Computed values

Formula	System	Method	Remark	Result
bare Co(0001) slab	reaction Mo(PhEt)2 → C16H19Mo* + H* (by C-H scission; Mo(PhEt)2 = bis(ethylbenzene)molybdenum), 1.47 nm² cell	r2SCAN+rVV10	this method missed its lab check on barriers; a higher saddle may lie on the way; a lower path may exist; a structure isn't fully relaxed	ΔE_TS (vs. separated reactants) -1.56 eV
bare Mo(110) slab	reaction Ta(NtBu)(NMe2)3 → C10H26N4Ta* + H* (by C-H scission; Ta(NtBu)(NMe2)3 = (tert-butylimido)tris(dimethylamido)tantalum) at a full inhibitor layer of aniline (bound by aniline → C6H6N* + ½ H2; 2.6 per nm²), 1.54 nm² cell	r2SCAN+rVV10	not checked against measurements; an unconfirmed saddle	ΔE_TS (vs. separated reactants) 0.98 eV; activation barrier relative to the adsorbed state 1.93 eV; transition-state destabilization by the inhibitor (positive if raised), inhibited minus uninhibited surface at their respective best sites 4.48 eV
a-Si₃N₄ with 4.3 NH₂/nm² and 4.3 NH/nm²	reaction N-H* + MoO2Cl2 → N-MoO2Cl* + HCl at a full inhibitor layer of octylphosphonic acid (bound by OctPO3H2 + NH2* → PC8H18O3* + NH3; 4.3 per nm²), less one molecule per cell,, 1.16 nm² cell	rev-vdW-DF2//r2SCAN+rVV10	not checked against measurements; an unconfirmed saddle; its edge-sharing tetrahedra may be unusually reactive; one patch of a glass that a learned potential made; the reference layer relaxed to a lower form; the slab has a lower form	ΔE_TS (vs. separated reactants) 1.01 eV; activation barrier relative to the adsorbed state 1.45 eV
bare c-TaN(100) (distorted)	reaction C4H12NSi* + NH3 → C4H14N2Si + H* at a full inhibitor layer of bis(dimethylamino)dimethylsilane (bound by SiMe2(NMe2)2 → SiC4H12N* + C2H6N*; 1.3 per nm²), 1.54 nm² cell	r2SCAN+rVV10	this method missed its lab check on layers' densities and losses; from a constrained structure, not a true saddle; its electronic state is in doubt; the ideal slab's distortion is peculiar to this cell	ΔE_TS (vs. separated reactants) 1.71 eV
bare W(110)	reaction Al(iBu)3 → C12H26Al* + H* (by C-H scission; Al(iBu)3 = triisobutylaluminium) at a full inhibitor layer of butanethiol (bound by BuSH → C4H9S* + ½ H2; 6.1 per nm²), less one molecule per cell,, 1.48 nm² cell	optB88-vdW//r2SCAN+rVV10	not checked against measurements; an unconfirmed saddle; the reference layer relaxed to a lower form	ΔE_TS (vs. separated reactants) 0.26 eV; activation barrier relative to the adsorbed state 1.27 eV; transition-state destabilization by the inhibitor (positive if raised), inhibited minus uninhibited surface at their respective best sites 2.35 eV
bare Cu(111) slab	reaction Ru(EtCp)2 → C14H17Ru* + H* (by C-H scission; Ru(EtCp)2 = bis(ethylcyclopentadienyl)ruthenium) at a full inhibitor layer of butyl(dimethylamino)dimethylsilane (bound by SiMe2(nBu)(NMe2) → SiC8H20N* + ½ H2; 1.3 per nm²), less one molecule per cell,, 1.48 nm² cell	r2SCAN+rVV10	not checked against measurements; an unconfirmed saddle; the inhibitors move aside, over an unknown barrier	ΔE_TS (vs. separated reactants) 0.47 eV; activation barrier relative to the adsorbed state 1.59 eV; transition-state destabilization by the inhibitor (positive if raised), inhibited minus uninhibited surface at their respective best sites 0.52 eV
a-Al₂O₃ slab with 7.2 surface OH per nm²	reaction O-H* + Si(nPr)Cl3 → O-Si(nPr)Cl2* + HCl (Si(nPr)Cl3 = trichloro(propyl)silane), 1.11 nm² cell	rev-vdW-DF2//r2SCAN+rVV10	r2SCAN+rVV10 missed its lab check on barriers; a lower path may exist; an adduct forms first, over the path's highest saddle; one patch of a glass that a learned potential made; other bonds change too; the slab has a lower form	transition-state energy (relative to the separated reactants, after an earlier step) -0.57 eV
monoclinic HfO₂(001) after amination to coverages of 3.8 nm⁻² bridging NH₂ and 3.8 nm⁻² bridging OH	reaction N-H* + HfCl4 → N-HfCl3* + HCl at a full inhibitor layer of butanethiol (bound by BuSH + NH2* → C4H9S* + NH3; 3.8 per nm²), less one molecule per cell,, 1.06 nm² cell	r2SCAN+rVV10	not checked against measurements; an unconfirmed saddle; the slab has a lower form	ΔE_TS (vs. separated reactants) 0.14 eV; activation barrier relative to the adsorbed state 2.24 eV; transition-state destabilization by the inhibitor (positive if raised), inhibited minus uninhibited surface at their respective best sites 1.09 eV
clean TiN(100) surface	reaction MoO2Cl2 → MoO2Cl2* (between the inhibitors) at a full inhibitor layer of butanoic acid (bound by nPrCOOH → C4H7O2* + ½ H2; 5.6 per nm²), less one molecule per cell,, 1.78 nm² cell	r2SCAN+rVV10	not checked against measurements; the top may be a constrained point on the way into the layer	ΔE_TS (vs. separated reactants) -0.71 eV
wurtzite CoO(0001) with 5.7 bridging OH per nm² (a model of cobalt's native oxide)	reaction O-H* + Ru(tmm)(CO)3 → O-Ru(CO)3(tmm·H)* (Ru(tmm)(CO)3 = tricarbonyl(trimethylenemethane)ruthenium) at a full inhibitor layer of 3-hexyne (bound by hexyne + H* → C6H11*; 2.8 per nm²), 1.40 nm² cell	r2SCAN+rVV10	not checked against measurements; from a constrained structure, not a true saddle	ΔE_TS (vs. separated reactants) 3.00 eV; activation barrier relative to the adsorbed state 3.40 eV; transition-state destabilization by the inhibitor (positive if raised), inhibited minus uninhibited surface at their respective best sites 2.80 eV
bare Rh(111) slab	reaction Hf(NMe2)4 → C8H23HfN4* + H* (by C-H scission; Hf(NMe2)4 = tetrakis(dimethylamido)hafnium) at a full inhibitor layer of (dimethylamino)trimethylsilane (bound by SiMe3(NMe2) → SiC5H14N* + ½ H2; 2.0 per nm²), less one molecule per cell,, 0.99 nm² cell	optB88-vdW//r2SCAN+rVV10	not checked against measurements; its electronic state is in doubt; r2SCAN+rVV10's magnetism here may be an artefact	ΔE_TS (vs. separated reactants) -0.83 eV; activation barrier relative to the adsorbed state 0.51 eV; transition-state destabilization by the inhibitor (positive if raised), inhibited minus uninhibited surface at their respective best sites 1.96 eV; reaction energy from the separated reactants to the adsorbed products -1.51 eV
bare Ru(0001) slab	reaction CoCp2 → Co(C5H5)* + C5H5* (CoCp2 = bis(cyclopentadienyl)cobalt) at a full inhibitor layer of butanethiol (bound by BuSH → C4H9S* + ½ H2; 5.7 per nm²), 1.57 nm² cell	rev-vdW-DF2//r2SCAN+rVV10	not checked against measurements; from a constrained structure, not a true saddle; the inhibitors move aside, over an unknown barrier	ΔE_TS (vs. separated reactants) 4.68 eV; activation barrier relative to the adsorbed state 5.22 eV; transition-state destabilization by the inhibitor (positive if raised), inhibited minus uninhibited surface at their respective best sites 5.70 eV